First-principles data

| Crystal | Space group | Case | Functional | Remark | Result |
|---|---|---|---|---|---|
| CaCuO2 | Cmcm | (001) surface, 5.7 Å film | r²SCAN+D3(BJ)-ATM | - | work function 3.63 eV |
| (010)-oriented Cr4Ni surface | Fmmm | 5.8 Å film | r2SCAN meta-GGA | doubtful: the cells may be in different spin or electronic states, so their differences needn't come from the stated change | density of states within about 0.2 eV of the Fermi level 0.600 states/eV per atom |
| Hf2TiMo9 | Immm | - | r²SCAN+SOC | - | density of states within about 0.4 eV of the Fermi level 0.647 states/eV per atom; energy of mixing from TiMo3 and HfMo3 in the Immm structure 5.084 meV/atom |
| (11-20)-oriented LiSnBr3 surface | R3c | 3.6 Å film | r2SCAN meta-GGA | - | electron affinity 2.83 eV |
| Ti2RhSi2 | P4/mbm | neutral Si on the Rh site (Si_Rh), 30-atom cell, from the pure elements | DFT (PBEsol) | - | defect formation energy 2.32 eV |
| MgRh3B | Amm2 | neutral Mg-on-Rh antisite (14-fold site), 30-atom cell, from the pure elements | HSE06 hybrid DFT | doubtful: it includes the strain energy of another functional's geometry | defect formation energy 0.54 eV |
| NbW2Mo | Immm | - | r2SCAN meta-GGA | - | bulk modulus 271 GPa |
| Ti4Nb3Pt2 | P-3m1 | - | vdW-DF3-opt2 | - | density of states within about 0.4 eV of the Fermi level 0.754 states/eV per atom |
| MgZn2Te3 | Cmc2_1 | neutral vacant Zn site (Va_Zn) (site 1 of 2), 24-atom cell | RS-DDH | doubtful: a hybrid seldom loses a moment, so this one has probably kept a false state from its start | calculated widest gap near the Fermi level 1.946 eV; calculated gap between filled and empty levels 0.000 eV; net spin moment of the cell 0.000 μB; largest spin moment on one atom 0.020 μB |
| (001)-oriented Ir2Rh surface | Immm | 8.1 Å film | r²SCAN+SOC | - | work function 4.80 eV |
| SrCaAgBi | F-43m | neutral Bi on the Sr site (Bi_Sr), 32-atom cell, from the pure elements | r2SCAN meta-GGA | - | defect formation energy 2.65 eV |
| Pb3CdSeTe3 | Pmmm | neutral Pb on the Te site (Pb_Te) (site 1 of 2), 32-atom cell | HSE06 hybrid DFT | doubtful: the moment doesn't fit the electron count, so bands are partly filled on this k-mesh | calculated gap between filled and empty levels 0.000 eV; net spin moment of the cell 1 μB; largest spin moment on one atom 0.200 μB |
| Mg2Cu4Si2S2SbTe5 | P1 | close pair | r²SCAN+D4+SOC | doubtful: it includes the strain energy of another functional's geometry | interaction energy of the pair (negative for attraction) -0.242 eV |
| Ir4YBiO12 | C2/m | - | r2SCAN meta-GGA | - | net moment 0.27 μB per atom |
| HfTe2Cl2 | C2/m | - | rev-vdW-DF2 | - | volume 27.2 Å³ per atom |
| CaF2-type CoSi2 | - | Cd substituting for Si (Cd_Si), 25% Cd | TPSS | - | density of states within about 0.4 eV of the Fermi level 0.586 states/eV per atom |